First-principles data

formula & symmetry & system & functional & remark & result \\
\hline
reaction Cu(P(CH3)3)(acac)* → Cu(P(CH3)3)* + acac* on Al-terminated θ-CuAl2(001) precovered with 2.7 CH3CH(CH2)CH3 per nm² & - & 1.83 nm² cell, acac: acetylacetonate & harmonic transition-state theory on RPBE//rev-vdW-DF2 & the surface itself rearranges; a bond is so stretched that an adsorbate may be little more than its pieces; the layer rearranges into a higher form than its reference, and a lower one may exist; an adsorbed state may be short-lived; it may split as it lands; the search may have missed a lower arrangement of the layer; no saddle, as the path falls straight to the products; may be too fast, as any rise to the separated fragments isn't counted & log10 of the forward rate constant in s⁻¹ (200 °C) 12.9; log10 of the forward rate constant in s⁻¹ (300 °C) 12.8; log10 of the forward rate constant in s⁻¹ (400 °C) 12.8 \\
monoclinic zirconium(IV) oxide & P2_1/c, No. 14 & La dopant on a Zr site complexed with an O vacancy (La_{Zr}–V_{O}), charge -2, spin 1/2, on the O site with 3 Zr at a mean 2.09 Å, about C1 symmetry, nucleus: Zr with 6 O at 2.05 to 2.35 Å, 3.31 Å from the atom with the most spin & r2SCAN on HSE06 geometries & not checked against measurements; the sign means little, as η is near 1 & quadrupole coupling eQVzz/h of ⁹¹Zr 31.8 MHz \\
antipolar Pbca phase of Hf0.5Zr0.5O2 with Al and P substituted on 3.12% and 3.12% of the cation sites, respectively & - & cell and ions relaxed to zero stress, single Hf15Zr15AlPO64 SQS cell & DFT (PBEsol) & not checked against measurements & energy relative to the polar Pca21 phase 2.0 meV per formula unit \\
W diffusion along the (21-31) twin boundary in hcp Ru & - & - & DFT (r2SCAN) & this method missed its lab check & migration barrier of the pair of substitutional W and a vacancy on Ru sites (along [-12-1-3]) 1.93 eV; migration barrier of the pair of substitutional W and a vacancy on Ru sites (in the plane, perpendicular to [-12-1-3]) 1.93 eV; migration barrier of the W interstitial or interstitialcy (along [-12-1-3]) 1.50 eV; migration barrier of the W interstitial or interstitialcy (in the plane, perpendicular to [-12-1-3]) 1.90 eV \\
diamond (carbon) & - & substitutional Al impurity complexed with a substitutional Mg impurity (Al_{C}–Mg_{C}), charge -1, atom: Mg with 9 C at 1.82 to 2.10 Å and 1 Al at 2.19 Å, part of the defect & PBEsol ΔSCF on r2SCAN geometries & such values missed their lab check, which had only other elements; one k-point can split like atoms by about 0.3 eV; the frozen core may make Mg's shifts 10 to 20% too large & core-level Mg 2p binding-energy shift (relative to Mg on C's site at charge -2) 3.57 eV \\
bare (110)-oriented tantalum surface & - & surface Ta atom (bonded to 10 Ta, and to 2 Cl of the adsorbate; 0.2 Å above the adsorbate-free surface's top heavy atom; one of 2 alike) beside the adsorbed product of the step TiCl3* → TiCl2* + Cl* (earlier: TiCl4 dissociates at its bond to Cl), adsorbate coverage of 0.81 per nm² & r2SCAN on r2SCAN+rVV10 geometries & may be in another magnetic state; the product may have lower forms & Bader charge of Ta (ground state) 0.28 e; Bader charge of Ta (with the core hole, counting its charge) -0.41 e \\
cubic CuPd & Pm-3m, No. 221 & stretched along [111], otherwise unconstrained & DFT (r2SCAN) & - & stiffness of the softest long-wavelength acoustic wave (at 5% tensile strain) 13.5 GPa; stiffness of the softest long-wavelength acoustic wave (at 7.5% tensile strain) 9.8 GPa \\
H3PO4-assisted aqueous-phase reaction GeH(GeH3)2-GeH3 + H2O (Ge–Ge cleavage, Ge cluster model) & - & direct reaction in 1 M etchant without forming an adduct, 3 extra explicit solvent waters & r2SCAN-D4/SMD//B3LYP-D4 & this method missed its lab check; in ωB97M-V/SMD it lies below a neighboring minimum, so is no barrier from that side & Gibbs energy of the second transition state relative to the separated reactants (H transfer, 25 °C) 149.2 kJ/mol \\
reaction Ru(acac)2* → Ru(acac)* + acac* on Al-terminated RuAl(100) precovered with 7.4 Al per nm² & - & 1.61 nm² cell, acac: acetylacetonate & r2SCAN+rVV10//rev-vdW-DF2 & the same calculation in rev-vdW-DF2 missed its lab check on clean surfaces' barriers; the clean surface was searched harder than the layer; it binds differently on the clean surface; the clean surface's cell may differ in width & energy of the transition state less that on the clean surface, both relative to the gas -0.78 eV \\
reaction [Cu(C6H5N3)(H2O)2]⁺ + C6H5N3 ⇌ [Cu(C6H5N3)2(H2O)]⁺ + H2O in aqueous solution & - & ligand, in any protonation state: benzotriazole & ωB97M-V/SMD//B3LYP-D4 with no outer waters & this method missed its lab check; the method's mean absolute error on like measurements is 9.3 log units & log10 of the binding constant at 25 °C 1.7; standard Gibbs energy of reaction at 25 °C -9.7 kJ/mol \\
amorphous Ga-Zn mixed oxide with a molar Ga-to-Zn ratio of 1:5 & - & O atom (bonded to 2 Ga and 1 Zn; 3.62 Å from the defect) at interstitial H (charge -1; as H on metal; nearest metals Zn at 1.6 Å, Zn at 1.7 Å, Zn at 3.1 Å, Zn at 3.5 Å and Ga at 3.5 Å) & DFT (r2SCAN) & not checked against measurements; a learned potential made the glass; usually not the lowest form at this charge; includes a lasting rearrangement of the glass; without the cell's charged background, about 0.2 eV higher per unit of positive charge; with the core hole its sign may differ & initial-state O 1s binding-energy shift (relative to its element's mean in the defect-free film) -0.02 eV; initial-state O 1s binding-energy shift (relative to the same atom without the defect) -0.03 eV \\
amorphous phase of In-Ga-Zn-O with 1:3:2 cation stoichiometry & - & Ga atom (bonded to 5 O; to 6 O without the defect; 2.22 Å from the defect) at an O vacancy with one H 3.9 Å away (charge -1; as H on metal; the missing O was bonded to 2 Ga and 1 Zn; the metals nearest to the vacant site are Zn at 1.2 Å, Ga at 1.8 Å, Ga at 2.2 Å, Zn at 3.1 Å and Zn at 3.6 Å) & LAK on r2SCAN geometries & such values missed their lab check; a learned potential made the glass; metals trap two of the electrons, and in HSE06 such forms are almost never as stable as charge +1; includes a lasting rearrangement of the glass & quadrupole coupling C_Q of ⁷¹Ga -11.1 MHz \\
[La(C2H5O7P2)(H2O)5] (solvent: water) & - & distorted dodecahedral, singlet, ligand bound by 3 phosphoryl O, protonated at alcohol O and phosphoryl O; ligand, in any protonation state: 1-hydroxyethane-1,1-diphosphonate & B3LYP-D4/C-PCM with no outer waters & - & shortest bond length from La to the ligand's phosphoryl O 2.507 Å; longest bond length from La to the ligand's phosphoryl O 2.619 Å; shortest bond length from La to water 2.640 Å; longest bond length from La to water 2.674 Å \\
a Ge dangling bond (backed by two Si and one Ge) near the interface of SiO2 on relaxed Si0.25Ge0.75(001) & - & 0.9 Å into the Si0.25Ge0.75 from interface 1, total charge 0, reaction: Ge-H + H′2 → Ge-H′ + HH′ & r2SCAN + transition-state theory with a kT/h prefactor & one path at one site in one model; the same calculation in HSE06 missed its lab check & log10 of the zero-point-corrected forward rate per second (at 125 °C) -24.4; log10 of the zero-point-corrected forward rate per second (at 400 °C) -8.9 \\
Ni/Pt(111) (single adatom, 1.5% biaxial compression) & - & - & DFT (PBEsol) & not checked against measurements & hopping diffusion barrier in the easiest direction 0.243 eV \\
near-interfacial O_i defect in the SiO2-on-4H-SiC(11-20) structure & - & 1.4 Å into the 4H-SiC from interface 1, bonded to 2 Si at charge +2, bonded to 3 Si at charge -2 & hybrid DFT (HSE06) & one site in one model; one charge is only metastable; includes a wider rearrangement of the stack; the defect moves or rebonds away from this site; this method missed its lab check & transition level above valence band of amorphous SiO2 (0/-2) 5.90 eV; transition level below conduction band of amorphous SiO2 (0/-2) 1.57 eV; transition level above valence band of 4H-SiC (-1/-2) 3.25 eV; transition level below conduction band of 4H-SiC (-1/-2) -0.12 eV; transition level above valence band of amorphous SiO2 (-1/-2) 5.65 eV; transition level below conduction band of amorphous SiO2 (-1/-2) 1.82 eV \\
amorphous phase of In-Ga-Zn-O with 1:4:1 cation stoichiometry & - & O atom (bonded to 2 Ga and 1 Zn; 3.95 Å from the defect) at an O vacancy holding one H (charge -1; as H on metal; the missing O was bonded to 3 Ga and 1 Zn; nearest metals Ga at 1.5 Å, Ga at 1.8 Å, Zn at 2.2 Å, Ga at 2.4 Å and Zn at 3.4 Å) & LAK on r2SCAN geometries & such values missed their lab check; a learned potential made the glass; it may ionize in a larger cell; metals trap two of the electrons, and in HSE06 such forms are almost never as stable as charge +1 & quadrupole coupling C_Q of ¹⁷O 5.82 MHz \\
monoclinic HfO2 & P21/c & Sc on Hf's site next to a vacancy of O, on the O site with 3 Hf neighbours at a mean 2.08 Å, net spin 0 μB at charge +1 and 1 μB at charge 0, in a metastable form at charge 0 & HSE06 + one-dimensional multiphonon theory & from an extrapolated curve; near or past the s-wave limit, so it only shows fast capture; such values missed their lab check badly, and real capture can be far faster & direct multiphonon capture cross-section at 300 K (electron capture at charge +1) 2.2e-14 cm²; direct multiphonon capture cross-section at 150 K (electron capture at charge +1) 3.5e-14 cm²; direct multiphonon capture cross-section at 450 K (electron capture at charge +1) 1.6e-14 cm²; direct multiphonon capture coefficient at 300 K (electron capture at charge +1) 2e-07 cm³/s; activation energy of the capture cross-section near 300 K (electron capture at charge +1) -0.02 eV \\
TiO2 (anatase, (101) surface, no adsorbates) & - & ordered monolayer of the carboxylic acid C9H18O2 (R-COOH → RCOO* + H*, R = octyl, H* on a surface anion), Γ = 3.45 molecules nm⁻², 2/cell & BEEF-vdW on rev-vdW-DF2 geometries & this kind of calculation missed its lab check; such changes were mostly too negative & change in work function on coating (the step in the vacuum level, with no band bending) -1.15 eV \\
gaseous MoEtCl3 & - & name: trichloro(ethyl)molybdenum & binary-encounter-Bethe (BEB) theory on G0W0 levels//ωB97X-D3(BJ) & not checked against measurements & electron-impact ionization rate coefficient (Maxwellian electrons, kT = 2 eV) 5.2e-16 m³/s; electron-impact ionization rate coefficient (Maxwellian electrons, kT = 3 eV) 4.4e-15 m³/s; electron-impact ionization rate coefficient (Maxwellian electrons, kT = 5 eV) 3e-14 m³/s; electron-impact ionization rate coefficient (Maxwellian electrons, kT = 10 eV) 1.5e-13 m³/s \\
bare (111)-oriented aluminum surface & - & ordered monolayer of the amine C6H7N (R-NH2 → RNH2*, R = phenyl), Γ = 3.63 molecules nm⁻², 1/cell & optB88-vdW on rev-vdW-DF2 geometries & not checked against measurements; noisy by about 0.05 eV & work function of the uncoated surface 4.23 eV \\
gaseous Co(NMe2) & - & name: (dimethylamido)cobalt & G0W0@ωB97X-D3(BJ)//ωB97X-D3(BJ) & not checked against measurements; a ground state's spin is unsure; spin-contaminated & binding energy of occupied level 19 (counted from the highest, with levels of like energy grouped) 19.5 eV; binding energy of occupied level 20 (counted from the highest, with levels of like energy grouped) 22.3 eV; binding energy of occupied level 21 (counted from the highest, with levels of like energy grouped) 26.6 eV \\
gas-phase ion-pair formation e⁻ + Co(vtms)(CO)2(NO) → Co(vtms)(CO)(NO)⁻ + CO⁺ + e⁻ & - & vtms: vinyltrimethylsilane & B2GP-PLYP-D3(BJ)//ωB97X-D3(BJ) & not checked against measurements; the double hybrid and the other functionals disagree & thermochemical threshold energy at 0 K 14.94 eV \\
formation of AlH2* and N(CH3)3* from AlH2(N(CH3)3)* on the Ni2Al3(10-11) surface terminated by Al atoms & - & - & harmonic transition-state theory on rev-vdW-DF2 & this method missed its lab check on barriers; only an estimate, as no saddle converged & log10 of the forward rate constant in s⁻¹ (200 °C) 6.8; log10 of the forward rate constant in s⁻¹ (300 °C) 8.1; log10 of the forward rate constant in s⁻¹ (400 °C) 9.0; log10 of the backward rate constant in s⁻¹ (300 °C, per site at unit coverages) 7.1 \\
amorphous In-Ga mixed oxide with a molar In-to-Ga ratio of 1:5 & - & O atom (bonded to 1 In and 2 Ga; 3.00 Å from the defect) at an O vacancy (charge 0; the missing O was bonded to 1 In and 2 Ga; nearest metals Ga at 1.3 Å, Ga at 1.8 Å, In at 2.4 Å, Ga at 3.3 Å and Ga at 3.6 Å) & LAK on r2SCAN geometries & such values missed their lab check; a learned potential made the glass & quadrupole coupling C_Q of ¹⁷O 4.88 MHz \\
amorphous In-Zn mixed oxide with a molar In-to-Zn ratio of 1:5 & - & metal with a share of the trapped electrons at interstitial H (charge -1; with two electrons trapped on metals) & LAK ΔSCF on r2SCAN geometries & not checked against measurements; a learned potential made the glass; most sites may ionize in a larger cell; some sites include a lasting rearrangement of the glass; most sites are probably less stable than at charge +1 & scatter (1σ) of the core-level Zn 2p binding-energy shift (over 30 sites where that is Zn) 0.31 eV \\
hydroxylated α-Al2O3(0001) with 15.3 bridging OH/nm² & - & reaction O-AlMeCl* + O3 → O-AlCl(OOOMe)* (oxidant's insertion; following O-H* + AlMe2Cl → O-AlMeCl* + CH4; the grafted Al is bonded to one O and two OH of the surface), lateral cell area of 1.37 nm² & RPBE//r2SCAN+rVV10 & not checked against measurements; a barrierless path may exist; a higher saddle may lie on the way; one determinant describes ozone poorly; the saddle covers only a later part of the step & transition-state energy (relative to the separated reactants) -0.59 eV \\
CaF2 & Fm-3m & interstitial H, charge +1, D2h symmetry, local vibrational mode: the 2nd highest of 3, a bend or wag of H across its bonds to F and F & RPBE at r2SCAN's lattice & - & harmonic wavenumber 1608 cm-1 \\
InGaZnO4 (amorphous, low density, 5.24 g/cm³) & - & O atom (neighbours Ga at 1.88 Å (which has 4 O), Zn at 1.95 Å (4 O), In at 2.13 Å (6 O), Zn at 2.16 Å (4 O)), quenched structure 7, no defects, broadening of 1 eV, energy axis shifted so the ZnO peak matches experiment & r2SCAN with a full core hole & such values missed their lab check; a learned potential made the glass & onset of the O K-edge absorption (where the cross-section reaches 0.25 Mb) 532.15 eV; centroid of the O K-edge absorption (over 528 to 548 eV) 538.65 eV; peak energy of the O K-edge absorption (1st of 2 peaks) 534.7 eV; peak energy of the O K-edge absorption (2nd of 2 peaks) 538.4 eV \\
capacitor at V = 0 (film: wurtzite Al0.67Sc0.33N (0001), both electrodes: TiN (111) with Ti termination) & - & 8 cation planes thick, ordered alloy with zigzag chains of the rarer cation, rock-salt TiN strained to fit the film, abrupt single-domain model, polarized from bottom to top, with one added H atom in the layer of cation plane 3 from the bottom, one per 55 Å², neutral cell, planes counted from the interface that the polarization points away from & r2SCAN+rVV10 & not checked against measurements; the electrode is strained by up to 5.6% & defect-induced band shift relative to the Fermi level in cation plane 7 -0.19 eV; defect-induced band shift relative to the Fermi level in cation plane 8 -0.09 eV \\
GeS2 in the amorphous state & - & reaction S-S + HCl → S-Cl + H-S of one molecule with one S-S bond, at one 2.06 Å bond picked for a low transition state, with the attacked S bonded to 1 S and 1 Ge, and the leaving S to 2 S at an angle of 107° to the bond, in the product & r2SCAN+rVV10 & a learned potential made the glass & distance from the attacked S to the leaving S 3.25 Å; distance from the attacked S to the molecule's Cl 2.09 Å; distance from the molecule's Cl to the transferred H 3.45 Å; distance from the leaving S to the transferred H 1.36 Å \\
α-cristobalite SiO2(101) with 4.9 F per nm² & - & C atom (in C6H18N3Zr; bonded to 3 H and N; one of 6 alike) of reacted Zr(NMe2)4 (split into C6H18FN3Zr (with F from the slab, on O and Si) and C2H6N (on Si)), coverage 0.61 per nm² & r2SCAN ΔSCF on r2SCAN+rVV10 geometries & not checked against measurements; other products may be lower & core-level C 1s binding-energy shift (relative to C bonded to 3 H and N in gaseous Zr(NMe2)4, a mean over 8 such atoms) 1.15 eV; initial-state part of the C 1s shift (relative to C bonded to 3 H and N in gaseous Zr(NMe2)4, a mean over 8 such atoms) 1.74 eV; final-state (screening) part of the C 1s shift (relative to C bonded to 3 H and N in gaseous Zr(NMe2)4, a mean over 8 such atoms) -0.59 eV \\